DFT results

Task: estimate the RPBE result for a fluorine dopant on a silicon site (F_Si) in tetragonal MoSi2 (I4/mmm) (remark: not checked against measurements).
Answer: relative formation energy of F (most stable site = 0) under extreme Mo-rich conditions, at which a native defect forms at no energy cost 0.00 eV, relative formation energy of F (most stable site = 0) under extreme Si-rich conditions, at which a native defect forms at no energy cost 3.29 eV and formation energy relative to the most stable F site, at the midpoint of the chemical potential range 0.00 eV

Q: What does PBEsol give for a fluorine interstitial defect (F_i) in orthorhombic PtSi (Pnma) (remark: not checked against measurements; the crystal distorts easily, so it may depend on the cell; a host atom left its site as it relaxed)?
A: The relative formation energy of F (most stable site = 0) under extreme Pt-rich conditions, at which a native defect forms at no energy cost is 1.27 eV, the relative formation energy of F (most stable site = 0) under extreme Si-rich conditions, at which a native defect forms at no energy cost is 1.94 eV and the formation energy relative to the most stable F site, at the midpoint of the chemical potential range is 1.46 eV.

Q: What does RPBE give for off-center substitutional F at the Al site in tetragonal NbAl3 (I4/mmm) (Al sublattice 4d, Strukturbericht D0_22) (remark: not checked against measurements)?
A: The relative formation energy of F (most stable site = 0) under extreme Al-rich conditions, at which a native defect forms at no energy cost is 3.53 eV, the relative formation energy of F (most stable site = 0) under extreme Nb-rich conditions, at which a native defect forms at no energy cost is 0.29 eV and the formation energy relative to the most stable F site, at the midpoint of the chemical potential range is 1.63 eV.

Q: What does RPBE give for a fluorine interstitial defect (F_i) in hexagonal TaSi2 (P6222) (remark: not checked against measurements)?
A: The relative formation energy of F (most stable site = 0) under extreme Ta-rich conditions, at which a native defect forms at no energy cost is 1.86 eV, the relative formation energy of F (most stable site = 0) under extreme Si-rich conditions, at which a native defect forms at no energy cost is 2.33 eV and the formation energy relative to the most stable F site, at the midpoint of the chemical potential range is 0.92 eV.